Simulation summary

crystal & space group & system & method & remark & result & expt. \\
\hline
Ga2SeTe2 & - & sheet & DFT-LDA & - & electronic DOS in a window of about ±0.2 eV centered on the Fermi energy 0.390 states/eV per atom & - \\
monoclinic ZrW$_2$Mo & P2/m & - & DFT-LDA & - & electronic DOS in a window of about ±0.2 eV centered on the Fermi energy 0.771 states/eV per atom; average Fermi velocity 5.050 10⁵ m/s & - \\
monoclinic Ge$_5$Si$_2$C$_3$ & Cm & - & DFT-LDA & - & electronic DOS in a window of about ±0.2 eV centered on the Fermi energy 0.284 states/eV per atom & - \\
C15 HfW2 & Fd-3m & - & GGA-PBE & - & electronic DOS in a window of about ±0.2 eV centered on the Fermi energy 0.439 states/eV per atom & - \\
monoclinic TiMo$_5$ & P2/m & - & BLYP & - & electronic DOS in a window of about ±0.2 eV centered on the Fermi energy 0.664 states/eV per atom & - \\
rhombohedral TaReS$_2$Se$_2$ & R3m & - & PBE+D3(BJ) & - & electronic DOS in a window of about ±0.2 eV centered on the Fermi energy 0.674 states/eV per atom & - \\
orthorhombic Sc$_3$CoB$_2$C$_2$ & Imm2 & +1% biaxial strain in the (010) plane, other dimensions held & GGA-PBEsol & - & electronic DOS in a window of about ±0.2 eV centered on the Fermi energy 0.650 states/eV per atom; strain energy E$_s$ 2.412 meV atom⁻¹; average in-plane stress (tensile positive) 3.409 GPa & - \\
α-LiBi & - & - & PBE+D3 & doubtful & electronic DOS in a window of about ±0.2 eV centered on the Fermi energy 0.323 states/eV per atom & - \\
orthorhombic ordered W$_{0.5}$Mo$_{0.5}$ & Cmmm & -1.2% biaxial strain in the (001) plane & GGA-PBE & - & electronic DOS in a window of about ±0.2 eV centered on the Fermi energy 0.551 states/eV per atom; average in-plane stress (tensile positive) -5.979 GPa & - \\
tetragonal LaIrGe & I4$_1$md & on the lattice of LaAlGe & r2SCAN meta-GGA & - & electronic DOS in a window of about ±0.2 eV centered on the Fermi energy 0.528 states/eV per atom; Hill shear modulus 24.07 GPa; Hill-averaged Young's modulus 66.63 GPa; C11 133.0 GPa; C12 54.87 GPa; C13 86.28 GPa & - \\
rhombohedral ZrTa$_4$C$_5$ & R$\bar{3}$m & -3% biaxial strain in the (0001) plane & GGA-PBEsol & - & electronic DOS in a window of about ±0.2 eV centered on the Fermi energy 0.282 states/eV per atom; strain energy E$_s$ 41.00 meV atom⁻¹; average in-plane stress (tensile positive) -20.11 GPa & - \\
cubic Ta$_3$VC$_4$ & Pm$\bar{3}$m & - & r2SCAN meta-GGA & - & electronic DOS in a window of about ±0.2 eV centered on the Fermi energy 0.418 states/eV per atom & - \\
NbW2Al & Fm-3m & - & LAK & - & electronic DOS in a window of about ±0.2 eV centered on the Fermi energy 0.924 states/eV per atom; average Fermi velocity 4.311 10⁵ m/s & - \\
cubic Ti$_4$C$_3$N & Pm$\bar{3}$m & - & GGA-PBEsol & - & electronic DOS in a window of about ±0.2 eV centered on the Fermi energy 0.220 states/eV per atom; Hill shear modulus 207.9 GPa; Hill-averaged Young's modulus 499.3 GPa; C11 583.1 GPa; C12 125.5 GPa; C44 195.1 GPa & - \\
3R-NbS2 & R3m & - & revPBE & - & electronic DOS in a window of about ±0.2 eV centered on the Fermi energy 0.862 states/eV per atom; average Fermi velocity 2.472 10⁵ m/s & - \\
Co3Pt3Al2 & Fmmm & - & optB86b-vdW & - & electronic DOS in a window of about ±0.2 eV centered on the Fermi energy 1.113 states/eV per atom; degree of spin polarisation around E$_F$ -68.99 %; maximum atom-resolved spin moment 1.517 μ_B & - \\
hexagonal TaSSe & P6$_3$mc & - & optB88-vdW & - & electronic DOS in a window of about ±0.2 eV centered on the Fermi energy 0.821 states/eV per atom & - \\
hexagonal ScNbSe$_4$ & P$\bar{6}$m2 & +2.4% biaxial strain in the (0001) plane, other dimensions held & optB86b-vdW & - & electronic DOS in a window of about ±0.2 eV centered on the Fermi energy 1.148 states/eV per atom & - \\
monoclinic ordered Sr$_{0.5}$Ca$_{0.5}$Al$_2$Si$_2$ & P2/m & -2% biaxial strain in the (001) plane & revTPSS & doubtful & electronic DOS in a window of about ±0.2 eV centered on the Fermi energy 0.105 states/eV per atom & - \\
Co2PtPd & Pmmm & -1.5% biaxial strain in the (001) plane & DFT-LDA & - & electronic DOS in a window of about ±0.2 eV centered on the Fermi energy 1.225 states/eV per atom; average Fermi velocity 2.997 10⁵ m/s; degree of spin polarisation around E$_F$ -65.34 %; maximum atom-resolved spin moment 1.751 μ_B & - \\
bcc potassium metal & - & - & GGA-PBEsol & - & electronic DOS in a window of about ±0.2 eV centered on the Fermi energy 0.739 states/eV per atom; average Fermi velocity 8.279 10⁵ m/s; Hill shear modulus 1.29 GPa; Hill-averaged Young's modulus 3.48 GPa; C11 4.20 GPa; C12 3.52 GPa & shear modulus 1.3 GPa (bcc), Young's modulus 3.5 GPa, C11 3.69 GPa (bcc, single crystal), C12 3.15 GPa (bcc, single crystal, 295 K) \\
rhombohedral Zr$_6$CN$_3$ & R3 & +2.25% uniaxial strain along [0001] & DFT-LDA & - & electronic DOS in a window of about ±0.2 eV centered on the Fermi energy 0.600 states/eV per atom; strain energy E$_s$ 6.767 meV atom⁻¹; uniaxial stress σ (positive in tension) 6.840 GPa & - \\
cubic VTiO$_3$ & Pm$\bar{3}$m & at 4 GPa & PBE+rVV10L & - & electronic DOS in a window of about ±0.2 eV centered on the Fermi energy 0.687 states/eV per atom; degree of spin polarisation around E$_F$ 99.21 %; maximum atom-resolved spin moment 2.701 μ_B & - \\
Ni2AlAs & Pmn21 & - & GGA-PBE & - & electronic DOS in a window of about ±0.2 eV centered on the Fermi energy 0.315 states/eV per atom & - \\
rock-salt titanium mononitride & Fm$\bar{3}$m & - & GGA-PBEsol & - & electronic DOS in a window of about ±0.2 eV centered on the Fermi energy 0.418 states/eV per atom; average Fermi velocity 7.148 10⁵ m/s & - \\
trigonal SnTaS$_4$ & P3m1 & - & DFT-LDA & - & electronic DOS in a window of about ±0.2 eV centered on the Fermi energy 0.344 states/eV per atom & - \\
Sn2GeSi & R3m & - & RPBE & - & electronic DOS in a window of about ±0.2 eV centered on the Fermi energy 0.178 states/eV per atom; average Fermi velocity 4.702 10⁵ m/s; Hill shear modulus 24.25 GPa; Hill-averaged Young's modulus 61.13 GPa; C11 71.34 GPa; C12 29.31 GPa & - \\
HfTi3MoN5 & R3m & - & GGA-PBE & - & electronic DOS in a window of about ±0.2 eV centered on the Fermi energy 0.470 states/eV per atom & - \\
tetragonal CaNiGeH & P4/nmm & -1% biaxial strain in the (100) plane & r2SCAN meta-GGA & - & electronic DOS in a window of about ±0.2 eV centered on the Fermi energy 0.337 states/eV per atom & - \\
orthorhombic NbTiSi$_4$ & F222 & at 2.5 GPa & vdW-DF2 & - & electronic DOS in a window of about ±0.2 eV centered on the Fermi energy 0.284 states/eV per atom & - \\
orthorhombic SrGa$_2$In$_2$ & Imm2 & -0.8% biaxial strain in the (010) plane & PBE+D3(BJ) & - & electronic DOS in a window of about ±0.2 eV centered on the Fermi energy 0.314 states/eV per atom & - \\
cubic FeBiO$_3$ & - & - & PW91 & - & electronic DOS in a window of about ±0.2 eV centered on the Fermi energy 0.537 states/eV per atom; degree of spin polarisation around E$_F$ -58.74 %; maximum atom-resolved spin moment 2.568 μ_B & FeBiO3 (R3c): ordered moment 3.8 μB (for Fe, approximate) \\